Sr2ZrTiO6 [P4/mmm], at 10 GPa by rigid-ion Morse (force field) -> lowest zone-center optical phonon frequency (negative if imaginary) -119.3 cm^-1
monoclinic CdMnTe$_2$ [No. 8], uniaxial [010] strain of -1.5% by GGA-PBEsol (remark: doubtful) -> direction-averaged hole mass m$_h$ (harmonic mean) 0.334 m₀
Nb2WMoO8 [Pmmm] by GGA-PBEsol -> volume per atom 11 Å3/atom
In4Al4As7Sb [Pm], +0.5% biaxial strain in the (001) plane by HSE06@PBE -> computed E$_g$ 0.9 eV
CaFe2HfO6 [R32], at 1.5 GPa by SevenNet-0 (machine-learned potential) -> volume per atom 11 Å3/atom
ScSi2NbTe8 [Cm] by GGA-PBEsol -> volume per atom 27 Å3/atom
hexagonal Pt$_2$SbAs [No. 187], biaxially strained by +1% in the (0001) plane by GGA-PBEsol -> computed E$_g$ 0.0 eV
K5NiP2 [P63/mmc] by GGA-PBE -> formation energy per atom -0.2 eV/atom
orthorhombic InGaPSb [No. 25], lattice fixed to that of InGaAsSb by GGA-PBE -> B$_0$ 37 GPa
hexagonal strontium disilicide [No. 191] by r²SCAN (remark: doubtful) -> density of electronic states g(E) within roughly 0.2 eV on either side of the Fermi level 0.558 states/eV per atom
Li8SnO6 [R-3] by revTPSS -> computed smallest valence-to-conduction band gap at the same k-point 4.232 eV
trigonal RbK₂V₃O₈ [P-3m1, trigonal] by PBE+U -> maximum atom-resolved spin moment 1.830 μ_B
Cd$_2$ZnCl$_6$, sheet, ε$_{biax}$ = +1.2% in plane by LDA -> mean nearest-neighbour (NN) spacing 2.471 Å, z$_{max}$ − z$_{min}$ of the atomic positions 2.753 Å, shortest Cl–X distance (X in the first shell) 2.436 Å, maximum first-shell bond length around chlorine 2.594 Å
monoclinic Co$_2$NiSi$_6$ [No. 12], Immm site ordering by vdW-DF-cx -> density of electronic states g(E) within roughly 0.4 eV on either side of the Fermi level 0.232 states/eV per atom
matlockite-type SrFCl, uniaxial [100] strain of +3% by r²SCAN -> electron band mass 0.55 m₀
rhombohedral Sr$_6$Co$_2$Rh$_3$O$_{15}$ [No. 155] by PBE+U -> volume per atom 14 Å3/atom
orthorhombic OsSnO [No. 31], biaxially strained by +1.2% in the (001) plane by GGA-PBEsol -> maximum first-shell bond length around oxygen 2.241 Å
tetragonal Ba$_2$TiNbO$_6$ [No. 123] by GGA-PBEsol (remark: without LO-TO splitting) -> maximum zone-center phonon frequency (no LO-TO splitting) 596 cm^-1
Pb2TiRuO6 [Pmm2], +1.6% biaxial strain in the (001) plane by r²SCAN (remark: doubtful: the k-mesh, or the interpolation on it, may be too coarse) -> density of electronic states g(E) within roughly 0.2 eV on either side of the Fermi level 0.137 states/eV per atom, DOS spin polarization near E$_F$ -67.99 %
tetragonal Hf$_2$CS$_2$ [No. 139] by r²SCAN -> computed E$_g$ 0.0 eV
rhombohedral CdSnS$_3$ [No. 155] by SevenNet-0 (machine-learned potential) -> lowest zone-center optical phonon frequency (negative if imaginary) 35.35 cm^-1
InAlO3 [R-3c] by HSE06@PBE -> computed E$_g$ 3.8 eV
cubic lanthanum orthoferrite, under 7.5 GPa by r²SCAN (remark: doubtful) -> maximum atom-resolved spin moment 3.405 μ_B; vs observed: LaFeO3 (orthorhombic perovskite, Pnma) at ambient pressure: ordered moment 4.4 μB (for Fe, neutron diffraction)
trigonal TaWS$_2$Se$_2$ [No. 156] by PBE+D3(BJ) -> volume per atom 19 Å3/atom